* Gd2Pt (Pnma), (001) surface: r²SCAN E_surf 0.94 J/m^2
* Ta3S2 (001) (I4/mmm): r²SCAN+D4 E_surf 0.21 J/m^2
* Li2BaAs (001) (Pmmn): r²SCAN+rVV10 E_surf 0.62 J/m^2
* RbBi5Nb4O18 (Cm): r²SCAN+rVV10 cell volume per atom 13.8 Å³/atom
* LaSnBi (Cmcm): r²SCAN formation energy from the elements -0.84 eV/atom
* CaNiC (P42/mmc): r²SCAN net magnetic moment μ 0.00 μB per atom
* Zr2NiCu (P21/m): r²SCAN cell volume per atom 17.0 Å³/atom
* Ba5Ga6O14 (Cmc21): r²SCANh cell volume per atom 16.1 Å³/atom
* Tl3VSe4 (I-43m): r²SCAN+rVV10 K0 28 GPa
* YMoN2 (C2/m), (31-1) surface: r²SCAN E_surf 1.08 J/m^2
* Ba3O2 (I41md): r²SCAN ρ 3.96 g cm⁻³, E_compound − E_competing phases 64 meV atom⁻¹, cohesive energy (E_coh) 4.51 eV/atom, density of states at the Fermi level 0.19 per eV per atom
* La3Nb8O24 (C2/m): r²SCAN (remark: with most of the surface rearranged) equilibrium crystal shape (ECS) elongation 1.07, ECS flatness 1, dominant facet family's share of the equilibrium crystal shape (ECS) area 32 %, average surface energy γ_avg of the Wulff particle 1.032 J/m^2, nanoparticle formation energy (size 5 nm) -3.030 eV/atom, sphericity of the Wulff shape 0.93
* VFeCoGa (110) (F-43m): RPBE adsorption energy of atomic hydrogen at the GGA-RPBE level -0.74 eV, E_ads of CH3 (RPBE) 0.36 eV, relative adsorption energy Ead(H) − Ead(CH3) at the RPBE level -1.10 eV
* InAsTe3 (P21/c): r²SCAN+rVV10 ρ 5.51 g cm⁻³, E_compound − E_competing phases 142 meV atom⁻¹, cohesive energy (E_coh) 2.72 eV/atom
* Fe2P-type Pt2Ge: r²SCAN ρ 16.55 g cm⁻³, E_compound − E_competing phases 69 meV atom⁻¹, cohesive energy (E_coh) 5.44 eV/atom, density of states at the Fermi level 0.19 per eV per atom
* CeNdS2 (R-3m): r²SCAN+rVV10 (remark: 4f moments left out) net magnetic moment μ 0.00 μB per atom